{"compound": "monoclinic Zr2VS4Se2", "space_group": "Cm, #8", "method": "rev-vdW-DF2", "total magnetic moment per atom [μB per atom]": 0.1}
{"compound": "Mo6SnGa", "space_group": "P4/mmm", "method": "DFT-r2SCAN", "incompressibility [GPa]": 228}
{"compound": "tetragonal AuAl8", "space_group": "I4/mmm, #139", "method": "DFT-r2SCAN", "lattice parameter along the a axis [Å]": 8.489, "lattice parameter c [Å]": 3.976, "mass per unit volume [g/cc]": 4.785, "mean nearest-neighbour distance [Å]": 2.816}
{"compound": "AgNi2IO6", "space_group": "R3", "system": "+2% biaxial strain in the (0001) plane", "method": "DFT-r2SCAN", "remark": "not the ground state", "volume per atom [Å^3/atom]": 12}
{"compound": "cubic Nb2MoAl", "space_group": "Pm-3m, #221", "method": "DFT (LDA)", "remark": "doubtful: it includes the strain energy of another functional's geometry", "relative energy E_rel (reference: Fm-3m ordering) [meV/atom]": -59.91}
{"compound": "tetragonal Fe7Ni", "space_group": "I4/mmm, #139", "method": "SevenNet-0 (machine-learned potential)", "lowest q = 0 optical phonon frequency ν_opt (minus sign if imaginary) [1/cm]": 114.5}
{"compound": "C5H12Se4", "space_group": "I-4", "method": "rVV10", "calculated smallest direct gap [eV]": 3.188}
{"compound": "rhombohedral YRu12B6", "space_group": "R-3m, #166", "method": "LDA+SOC", "DOS near EF (about ±0.4 eV) [states/eV per atom]": 0.691}
{"compound": "tetragonal Co8Ge", "space_group": "I4/mmm, #139", "method": "DFT-PBEsol", "volume per atom [Å^3/atom]": 11}
{"compound": "CsZnP", "space_group": "P-6m2", "system": "-2.4% uniaxial strain along [1-100], other dimensions held", "method": "vdW-DF2", "electron effective mass [m_e]": 0.10}
{"compound": "cubic Nb15In", "space_group": "Pm-3m, #221", "method": "LDA (VWN)", "calculated bandgap energy [eV]": 0.0}
{"compound": "trigonal Zn3PrBi2", "space_group": "P-3m1, #164", "system": "+2.4% biaxial strain parallel to (0001)", "method": "DFT-PBEsol", "total magnetic moment per atom [μB per atom]": 0.4}
{"compound": "tetragonal FePd5Sb", "space_group": "P4/mmm, #123", "system": "-1.5% strain applied along the [110] axis", "method": "MACE-MPA-0 (machine-learned potential)", "E(ε) − E(0) [meV/atom]": 1.649, "uniaxial stress (tension positive) [GPa]": -2.167}
{"compound": "Mn3Co4Si", "space_group": "I4/mmm", "method": "DFT (LDA)", "total magnetic moment per atom [μB per atom]": 1.6}
{"compound": "monoclinic PbSn4ZnSe6", "space_group": "P2/m, #10", "method": "DFT-r2SCAN", "lattice parameter along the a axis [Å]": 7.339, "b-axis length [Å]": 4.258, "lattice parameter c [Å]": 10.25, "mass per unit volume [g/cc]": 6.334, "mean nearest-neighbour distance [Å]": 2.795, "interaxial angle β in the conventional cell [°]": 91.23}
{"compound": "monoclinic V2Ta3Si4", "space_group": "P21/c, #14", "method": "PET-OMat-S (machine-learned potential)", "G_VRH [GPa]": 111.2, "VRH-averaged elastic modulus E [GPa]": 279.0, "Voigt-Reuss-Hill Poisson ratio ν_VRH": 0.255, "longitudinal sound speed in the polycrystalline material [km s⁻¹]": 5.967, "transverse acoustic velocity vT in polycrystalline form [km s⁻¹]": 3.422, "Debye temperature (elastic) [K]": 461.9}
{"compound": "rhombohedral LiCo2IO6", "space_group": "R3, #146", "system": "-0.75% biaxial strain parallel to (10-10)", "method": "DFT-HSE06", "volume per atom [Å^3/atom]": 10}
{"compound": "tetragonal Sc3Rh2Pt", "space_group": "P4/mmm, #123", "method": "DFT-HSE06", "calculated bandgap energy [eV]": 0.0}
{"compound": "tetragonal RbLiHgTe2", "space_group": "I-4m2, #119", "method": "PET-MAD-S 1.6 (machine-learned potential)", "heat of formation [eV atom⁻¹]": -0.9}
{"compound": "rhombohedral yttrium borate", "space_group": "R-3c, #167", "method": "HSEsol", "calculated smallest direct gap [eV]": 6.957, "median optical excitation energy [eV]": 12.40}
{"compound": "monoclinic CdZrSi2O7", "space_group": "C2, #5", "system": "-4.5% strain applied along the [100] axis", "method": "DFT-PBEsol", "volume per atom [Å^3/atom]": 12}
{"compound": "rhombohedral Ni2CrTaO6", "space_group": "R3, #146", "method": "PET-OMat-S (machine-learned potential)", "lowest q = 0 optical phonon frequency ν_opt (minus sign if imaginary) [1/cm]": 142.1}
{"compound": "Nb5Zn", "space_group": "P4/mmm", "system": "on the lattice of Zr5Zn", "method": "MS-PBEl", "calculated bandgap energy [eV]": 0.0}
{"compound": "trigonal ordered Zn0.5Hg0.5S0.5Se0.5", "space_group": "P3m1, #156", "system": "-4.5% biaxial strain parallel to (10-10)", "method": "Stillinger-Weber (force field)", "lowest q = 0 optical phonon frequency ν_opt (minus sign if imaginary) [1/cm]": 66.25}
{"compound": "rhombohedral tantalum diselenide", "space_group": "R-3m, #166", "system": "-1.6% biaxial strain parallel to (0001)", "method": "r2SCAN+D3(BJ)", "lattice parameter along the a axis [Å]": 3.426, "lattice parameter c [Å]": 19.35, "mass per unit volume [g/cc]": 8.584, "mean nearest-neighbour distance [Å]": 2.583, "min. Se–1NN distance [Å]": 2.583, "longest Se–neighbour distance in the first coordination sphere [Å]": 2.583, "experiment": "unstrained TaSe2 (3R, R-3m): a = 3.428, c = 19.1 Å (phase reported at Ta excess x 0.03-0.25); unstrained TaSe2 (CdCl2 type, R-3m): density = 8.593 g/cm³ (powder, X-ray density)"}
{"compound": "MgRhF6", "space_group": "P-3", "method": "DFT-HSE06", "total magnetic moment per atom [μB per atom]": 0.1}
{"compound": "SiGeO4", "space_group": "Cmmm", "method": "SevenNet-0 (machine-learned potential)", "G_VRH [GPa]": 153.8, "VRH-averaged elastic modulus E [GPa]": 382.2, "Voigt-Reuss-Hill Poisson ratio ν_VRH": 0.243, "longitudinal sound speed in the polycrystalline material [km s⁻¹]": 9.381, "transverse acoustic velocity vT in polycrystalline form [km s⁻¹]": 5.469, "Debye temperature (elastic) [K]": 872.6}
{"compound": "rhombohedral silver bismuth disulfide", "space_group": "R-3m, #166", "method": "PET-OMat-S (machine-learned potential)", "heat of formation [eV atom⁻¹]": -0.2, "experiment": "AgBiS2 (phase not stated): formation enthalpy = -118.6 kJ/mol (298 K, EMF)"}
{"compound": "tetragonal Ti4W5", "space_group": "I4/mmm, #139", "method": "DFT-PBEsol", "volume per atom [Å^3/atom]": 16}
{"compound": "rhombohedral BaCu4P2", "space_group": "R-3m, #166", "method": "DFT-r2SCAN", "DOS near EF (about ±0.2 eV) [states/eV per atom]": 0.227}
{"compound": "tetragonal BaMn2Sn2", "space_group": "I4/mmm, #139", "method": "DFT-r2SCAN", "volume per atom [Å^3/atom]": 27}
{"compound": "trigonal zirconium oxide", "space_group": "P3121, #152", "method": "DFT-r2SCAN", "lattice parameter along the a axis [Å]": 6.212, "lattice parameter c [Å]": 6.821, "mass per unit volume [g/cc]": 2.692, "mean nearest-neighbour distance [Å]": 1.961, "shortest Zr nearest-neighbor distance [Å]": 1.961, "experiment": "ZrO2 (phase not stated): density = 5.73 g/cm³ (free from Hf)"}